{"compound": "rutile germanium dioxide", "system": "Ga_Ge defect, q = -1, defect density 1×10²⁰ cm⁻³, without phonon-carrier scattering, orientational average", "method": "r²SCAN + T-matrix and Boltzmann transport", "remark": "this method missed its lab check on dopants that give free carriers", "κ_L (300 K, defect mass perturbation only) [W/m-K]": 53.5}
{"compound": "dissociative electron capture by gaseous MnO(OH) to form the MnO⁻ anion and neutral OH", "method": "r²SCAN-D4//ωB97X-D3(BJ)", "remark": "not checked against measurements", "E_th (thermochemical, 0 K) [eV]": 2.34}